Calculated properties

| crystal | system | method | remark | isotropic ¹¹B hyperfine coupling a [MHz] | axial ¹¹B hyperfine coupling b (A∥ = a + 2b) [MHz] |
|---|---|---|---|---|---|
| hexagonal BN | O substituting for N complexed with C substituting for N (O_N–C_N), at the measured lattice, charge +1, spin 1/2, about Cs symmetry, nucleus: B with 2 N at 1.43 to 1.44 Å and 1 C at 1.51 Å, 1.51 Å from the atom with the most spin | HSE06 | in a test radical the isotropic part was over 25% off the all-electron value | -19.4 | -1.82 |